| Crystal | Case | Method | Remark | Initial-state energy, E_IS, with the lone neutral site and H2 in the gas phase as the energy zero [eV] | Energy of the final state with respect to the neutral site plus free H2 [eV] |
|---|---|---|---|---|---|
| S vacancy near the interface of amorphous HfO2 on monolayer WS2 | 1.5 Å into the monolayer WS2 from interface 1, total charge 0, reaction: the S vacancy + H2 → 2 H on its cations | HISS | one path at one site in one model; not checked against measurements | 0.31 | -0.40 |